Calculated properties

- half-Heusler MgCuSn: RPBE adsorption energy of H by RPBE -0.24 eV
- Ta2S3(10-1) surface (P21/m): RPBE adsorption energy of H by RPBE 0.28 eV, adsorption energy of S by RPBE -0.01 eV, adsorption energy of H less that of S by RPBE 0.29 eV
- CrB-type ScSi (Cmcm), (010) surface: RPBE adsorption energy of H by RPBE -0.23 eV, adsorption energy of NH2 by RPBE -0.96 eV, adsorption energy of H less that of NH2 by RPBE 0.74 eV
- YCu9Sn2(001) surface (P4/mbm): RPBE adsorption energy of H by RPBE -0.05 eV, adsorption energy of O by RPBE -0.15 eV, adsorption energy of H less that of O by RPBE 0.10 eV
- GaAlTe3(010) surface (Cc): RPBE (remark: relaxed again to a volume 12% larger than its try's) adsorption energy of H by RPBE 0.33 eV
- alpha-ditantalum carbide(01-11) surface (P-3m1), slab: large: RPBE adsorption energy of H by RPBE -1.238 eV
- ScNi4Ge2 (P42/mnm): RPBE adsorption energy of H by RPBE -0.55 eV, adsorption energy of CH3 by RPBE 0.56 eV, adsorption energy of H less that of CH3 by RPBE -1.11 eV
- Nb6RuPd (Pm-3): RPBE adsorption energy of H by RPBE -0.75 eV, adsorption energy of H less that of OH by RPBE 0.74 eV
- CaScNi(010) surface (Cmcm): RPBE adsorption energy of H by RPBE -0.60 eV, adsorption energy of CH3 by RPBE 0.39 eV, adsorption energy of H less that of CH3 by RPBE -0.99 eV
- LiPd7 (Fm-3m), (111) surface: RPBE adsorption energy of H by RPBE -0.55 eV, adsorption energy of S by RPBE -1.65 eV, adsorption energy of H less that of S by RPBE 1.10 eV
- Ta3C (R-3m): RPBE adsorption energy of H by RPBE -1.19 eV, adsorption energy of N by RPBE -3.47 eV, adsorption energy of H less that of N by RPBE 2.28 eV
- Mg3InN (Pm-3m), (100) surface: RPBE adsorption energy of H by RPBE -0.29 eV